{"formula": "pristine Si₀.₅Ge₀.₅(100) with buckled dimers in a p(2×2) arrangement", "case": "Si atom (in H2ISi; bonded to 2 H and I, and to Ge of the surface) of reacted SiH2I2 (split into H2ISi (on Ge and Si) and I (on Si)), adsorbate coverage of 0.82 per nm²", "xc": "r2SCAN+rVV10", "remark": "one random arrangement of the alloy; other products may be lower", "d(Si–H) [angstrom]": 1.48, "d(Si–I) [angstrom]": 2.56, "silicon–germanium bond distance to the surface [angstrom]": 2.38, "vertical distance above the highest heavy atom of the adsorbate-free surface [angstrom]": 1.6}
{"formula": "dried non-crystalline SiO₂ with strained, surface-exposed Si and free OH at an areal density of 1.4 nm⁻²", "case": "Si atom (bonded to H and 3 C) of intact adsorbed SiHMe3, adsorbate coverage of 0.69 per nm²", "xc": "r2SCAN+rVV10", "remark": "one small patch, and a learned potential made the glass; the surface is metastable, as it has a lower form; at best metastable, as a reacted form is lower", "d(Si–H) [angstrom]": 1.56, "d_min(Si–C) [angstrom]": 1.85, "max. Si-C bond distance [angstrom]": 1.86, "vertical distance above the highest heavy atom of the adsorbate-free surface [angstrom]": 1.1}
{"formula": "bare NiSi(010), in the setting Pnma, whose b is the shortest axis", "case": "surface Si atom (bonded to H, 4 Ni and Si; 0.1 Å above the adsorbate-free surface's top heavy atom) beside reacted SiH4 (split into SiH3 (on Ni and Si) and H (on Si)), coverage 0.89 per nm²", "xc": "r2SCAN+rVV10", "remark": "the thin slab distorts; the surface is metastable, as it has a lower form; other products may be lower", "d(Si–H) [angstrom]": 1.50, "d_min(Si–Ni) [angstrom]": 2.27, "max. Si-Ni bond distance [angstrom]": 2.45, "d_Si-Si [angstrom]": 2.47}
{"formula": "hydrogen-terminated silicon (111) with one hydrogen atom on each outermost silicon atom", "case": "surface Si atom (bonded to H and 3 Si; 1.0 Å below the adsorbate-free surface's top heavy atom) beside reacted H2O2 (split into 2 × OH (on Si)), adsorbate coverage of 0.87 per nm²", "xc": "r2SCAN+rVV10", "remark": "other products may be lower", "d(Si–H) [angstrom]": 1.50, "shortest Si–Si bond length [angstrom]": 2.30, "largest bonded Si–Si distance [angstrom]": 2.33}
{"formula": "bare α-Al2O3(0001)", "case": "Si atom (in C4H12NSi; bonded to 2 H and N, and to O of the surface) of reacted SiH3(NEt2) (split into C4H12NSi (on Al and O) and H (on Al)), coverage 0.73 per nm²", "xc": "r2SCAN+rVV10", "remark": "other products may be lower", "d(Si–H) [angstrom]": 1.47, "d(Si–N) [angstrom]": 1.86, "silicon–oxygen bond distance to the surface [angstrom]": 1.69, "vertical distance above the highest heavy atom of the adsorbate-free surface [angstrom]": 1.9}
{"formula": "uncovered (111) face of CoSi₂ with a terminal silicon–cobalt–silicon trilayer", "case": "surface Si atom (bonded to H, 3 Co and 2 Si, and to Al of the adsorbate; level with the adsorbate-free surface's top heavy atom) beside reacted AlH3(NMe3) (split into C3H11AlN (on Co and Si) and H (on Co)), adsorbate coverage of 0.91 per nm²", "xc": "r2SCAN+rVV10", "remark": "other products may be lower", "d(Si–H) [angstrom]": 1.60, "d_min(Si–Co) [angstrom]": 2.25, "max. Si-Co bond distance [angstrom]": 2.30, "shortest Si–Si bond length [angstrom]": 2.55, "largest bonded Si–Si distance [angstrom]": 2.58, "r(Si_surf–Al_ads) [angstrom]": 2.56}
{"formula": "clean TiN(100)", "case": "Si atom (in ClH2Si; bonded to 2 H and Cl, and to Ti of the surface) of reacted SiH2Cl2 (split into ClH2Si (on Ti) and Cl (on Ti)), adsorbate coverage of 0.86 per nm²", "xc": "r2SCAN+rVV10", "remark": "other products may be lower", "d(Si–H) [angstrom]": 1.50, "d(Si–Cl) [angstrom]": 2.25, "silicon–titanium bond distance to the surface [angstrom]": 2.63, "vertical distance above the highest heavy atom of the adsorbate-free surface [angstrom]": 2.5}
{"formula": "bare Ir(111) surface", "case": "Si atom (in SiH; bonded to H, and to 3 Ir of the surface) of reacted SiH4 (split into SiH (on Ir) and 3 × H (on Ir)), adsorbate coverage of 0.98 per nm²", "xc": "r2SCAN+rVV10", "remark": "other products may be lower", "d(Si–H) [angstrom]": 1.48, "length of the shortest bond from silicon to surface iridium [angstrom]": 2.28, "maximum bond length r_max(Si–Ir_surf) [angstrom]": 2.32, "vertical distance above the highest heavy atom of the adsorbate-free surface [angstrom]": 1.8}
{"formula": "gaseous trichlorosilane (SiHCl3)", "case": "Si atom (bonded to H and 3 Cl), molecule in vacuo", "xc": "r2SCAN+rVV10", "d(Si–H) [angstrom]": 1.47, "d(Si–Cl) [angstrom]": 2.03}
{"formula": "β-Si3N4(0001) with 6.0 NH2 and 6.0 NH per nm²", "case": "Si atom (in Cl2HSi; bonded to H and 2 Cl, and to N of the surface) of the adsorbed product of the step N-H* + SiHCl3 → N-SiHCl2* + HCl, coverage 0.67 per nm²", "xc": "r2SCAN+rVV10", "remark": "the product may have lower forms", "d(Si–H) [angstrom]": 1.47, "d_min(Si–Cl) [angstrom]": 2.06, "max. Si-Cl bond distance [angstrom]": 2.07, "silicon–nitrogen bond distance to the surface [angstrom]": 1.67, "vertical distance above the highest heavy atom of the adsorbate-free surface [angstrom]": 1.6}
{"formula": "surface-hydroxylated m-ZrO₂(1̄11) (4.5 OH_br/nm²)", "case": "Si atom (in Cl2HSi; bonded to H and 2 Cl, and to 2 O of the surface) of reacted SiHCl3 (split into Cl2HSi (on O and Zr) and Cl (on Zr)), adsorbate coverage of 0.75 per nm²", "xc": "r2SCAN+rVV10", "remark": "other products may be lower", "d(Si–H) [angstrom]": 1.50, "d_min(Si–Cl) [angstrom]": 2.15, "max. Si-Cl bond distance [angstrom]": 2.21, "length of the shortest bond from silicon to surface oxygen [angstrom]": 1.75, "maximum bond length r_max(Si–O_surf) [angstrom]": 1.77, "vertical distance above the highest heavy atom of the adsorbate-free surface [angstrom]": 1.0}
{"formula": "gaseous dibromosilane (SiH2Br2)", "case": "Si atom (bonded to 2 H and 2 Br), molecule in vacuo", "xc": "r2SCAN+rVV10", "d(Si–H) [angstrom]": 1.47, "d(Si–Br) [angstrom]": 2.20}